Computed values

| Crystal | Symmetry | Case | Method | Remark | Top optical phonon [cm-1] |
|---|---|---|---|---|---|
| Ga₂S₂Te | Cc, no. 9 | -3% axial strain in the [100] direction | DFT-PBEsol | without LO-TO splitting | 380 |